- D024 TiPd<sub>3</sub>, Au<sub>Pd</sub> (site 1 of 2), 2.78% Au-doped: DFT (r2SCAN) density of states within about 0.4 eV of the Fermi level 0.513 states/eV per atom
- (0 1 0)-oriented monoclinic Zr<sub>2</sub>CoSi<sub>2</sub> surface [No. 12], t<sub>film</sub> = 5.8 Å: hybrid DFT (HSE06) (remark: doubtful: it includes the strain energy of another functional's geometry) surface energy 2.61 J/m2
- (0 1 0)-oriented monoclinic ordered Mg<sub>0.5</sub>Cd<sub>0.5</sub>Te surface [No. 8], t<sub>film</sub> = 4.6 Å: BLYP electron affinity 2.67 eV
- Pb8Se3Te5 [P-4m2], neutral Te vacancy (site 4 of 4), 32-atom cell, from the pure elements: PET-OMat-S (machine-learned potential) defect formation energy 1.81 eV